Formula, Space group, Case, Theory, Remark, Ionization energy [eV]
TiSrSb2(11-20) slab, R-3m, 4.1 Å film, WC, -, 3.99
Hf3ZrSe6Te2, Cm, "sheet, 2 layers", r2SCAN meta-GGA, -, 5.23
PbSnS2, -, "(10-10) film, about 8 Å thick ({211} on the underlying cubic axes)", HSE06 hybrid DFT, -, 4.60
Ga2TeSe, Pnma, "freestanding sheet, 1 layer", TASK, -, 5.65
AgNCO, P2_1/m, "freestanding sheet, 1 layer", r2SCAN+D4, -, 7.32
ZnMgO2(100) slab, P-4m2, 11.3 Å film, HISS, -, 7.14
ZnSiO3 (zinc metasilicate), R3m, "(11-20) surface plane, 9.4 Å film", DFT (PBEsol), -, 6.72
CrScO4(110) slab, I4_1/amd, 9.5 Å film, r2SCAN meta-GGA, -, 5.19
GaIn3Se3S, -, "neutral Se vacancy (site 3 of 3) in a sheet, 32-atom cell", TM, doubtful, 5.60
ScSb5Se6Te3, Cm, "freestanding sheet, 1 layer", DFT-LDA, doubtful, 4.81
GaTaO4 (gallium tantalate), C2/m, "(110) surface plane, 10.8 Å film", HSE06 hybrid DFT, -, 8.06
Lu2Ge2O7 (lutetium pyrogermanate), C2/m, "(110) surface plane, 5.4 Å film", DFT (PBEsol), -, 6.79
CuAsSe2, -, "(100) thin film, about 8 Å thick (on the ordered crystal's own axes), with Bi for the outermost As", HISS, -, 4.94
ZrSHBr, R3m, "freestanding sheet, 1 layer", r2SCAN+D3(BJ)-ATM, doubtful, 7.01
In2SeS, Pmn21, "(110) surface, 7.6 Å film", mBEEF, -, 6.00
Ga4HgAs4S(11-20) slab, R3m, 8.0 Å film, AM05, -, 5.13